With HSE06 on r2SCAN geometries, we obtain for a hydroxyl's O at interstitial H (charge -1; with two electrons trapped on metals) in amorphous indium-gallium oxide (2:1 In:Ga) (remark: such values missed their lab check; a learned potential made the glass; most sites may ionize in a larger cell; some sites aren't minima in HSE06; some sites include a lasting rearrangement of the glass; most sites are probably less stable than at charge +1) an unsigned ¹⁷O QCC (C_Q), avg. of 33 sites of 5.35 MHz, a min abs(C_Q) of ¹⁷O over 33 sites of 3.41 MHz, a ¹⁷O NMR quadrupolar coupling magnitude abs(C_Q), highest of 33 sites of 7.17 MHz, a ¹⁷O NQCC (C_Q) magnitude scatter (1σ, N = 33 sites) of 1.06 MHz, a mean abs(C_Q) of ¹⁷O over 5 sites coordinated by 2 In of 6.06 MHz and a mean absolute ¹⁷O NQCC (C_Q) for the 10 sites with a first coordination shell of 2 In and 1 Ga of 5.50 MHz.
With r2SCAN ΔSCF, we obtain for substitutional Hf on the Si site paired with substitutional Hf on the Si site in beta-Si₃N₄ (charge -2, atom: Hf with 5 N at 1.99 to 2.75 Å, part of the defect) (remark: such values missed their lab check, which had only other elements; the frozen core may make Hf's shifts 10 to 20% too large) a ΔEB(Hf 4f) relative to Hf_Si (q = 0) of -1.90 eV, an initial-state Hf 4f binding-energy shift with respect to the Hf_Si defect with charge 0 of -1.66 eV and a final-state component of the Hf 4f CLS (vs. Hf_Si with q = 0) of -0.24 eV.